DFT results

When an O atom (bonded to 1 In, 1 Ga and 1 Zn; 3.93 Å from the defect) at an O vacancy (charge +2; the missing O was bonded to 1 In and 2 Ga; nearest metals In at 2.1 Å, Ga at 2.6 Å, Ga at 2.7 Å, Ga at 2.8 Å and Zn at 3.0 Å) in amorphous InGaZnO4 is calculated with DFT-r2SCAN (remark: not checked against measurements; a learned potential made the glass; includes a lasting rearrangement of the glass; without the cell's charged background, about 0.2 eV higher per unit of positive charge; with the core hole its sign may differ), the initial-state O 1s core-level shift (CLS) from the mean O binding energy in the defect-free film is -0.18 eV and the initial-state chemical shift of the O 1s XPS binding energy from the same atom's defect-free value is 0.07 eV.